Calculated properties

Ruddlesden–Popper V2Sr3O7 was studied in PBEsol+DMFT at 600 K, where its magnetic ions' share of the states at the poorer edge of the gap by DMFT, taken as 0 if there is no gap or a wide band sets it equals 0.00 %.
Within PBEsol+DMFT at 600 K with U = 6.5 eV and a fixed double counting, rhombohedral Cd2Fe3 [R-3m] (u: 6.5, double counting: fixed, bands: pbesol, kelvin: 600) is found to have a magnetic ions' share of the states at the poorer edge of the gap by DMFT, taken as 0 if there is no gap or a wide band sets it of 0.00 %.
Within r2SCAN+DMFT at 600 K with a fixed double counting, monoclinic Ta2ZrC2 [C2/c] is found to have a magnetic ions' share of the states at the poorer edge of the gap by DMFT, taken as 0 if there is no gap or a wide band sets it of 0.00 %.
Within PBEsol+DMFT at 600 K with a fixed double counting, tetragonal Fe3B2 [P4/mbm] is found to have a magnetic ions' share of the states at the poorer edge of the gap by DMFT, taken as 0 if there is no gap or a wide band sets it of 0.00 % and a mean lasting moment of the Fe atoms by DMFT of 1.20 μB.